First-principles data

r2SCAN run on InGaZnO4 (amorphous), Zn atom (bonded to 4 O; 3.63 Å from the defect) at an O vacancy holding one H (charge -1; as H on metal; the missing O was bonded to 1 In, 1 Ga and 1 Zn; nearest metals Ga at 1.4 Å, In at 1.7 Å, Zn at 2.2 Å, Zn at 3.3 Å and In at 3.5 Å) (remark: such values missed their lab check; a learned potential made the glass; metals trap two of the electrons, and in HSE06 such forms are almost never as stable as charge +1) finished: zinc-67 quadrupolar coupling C_Q = -22.4 MHz, η (EFG) = 0.36